We ran r2SCAN meta-GGA on the magnesium mercury zinc sulfide Mg₂HgZnS₄ (R3m) (R3m ordered phase, 40% dissimilar pairs) and found that its energy difference ΔE with respect to the R3m arrangement having 20% dissimilar-atom pairs is 1.314 meV per atom.

When the scandium indium aluminum nitride ScIn₂Al₂N₅ (R3m) (R3m ordered phase, 10% dissimilar pairs) is calculated with GAM (remark: doubtful: it includes the strain energy of another functional's geometry), the energy difference ΔE with respect to the R3m arrangement having 20% dissimilar-atom pairs is -3.817 meV per atom.

When Al5N2PAs2 (R3m) (R3m order with 10% unlike pairs) is calculated with MACE-MPA-0 (machine-learned potential), the energy difference ΔE with respect to the R3m arrangement having 20% dissimilar-atom pairs is -6.909 meV per atom.

When Pb₄SSe₂Te (R3m) (R3m ordered phase, 10% dissimilar pairs) is calculated with GAM (remark: doubtful: it includes the strain energy of another functional's geometry), the energy difference ΔE with respect to the R3m arrangement having 20% dissimilar-atom pairs is 0.094 meV per atom.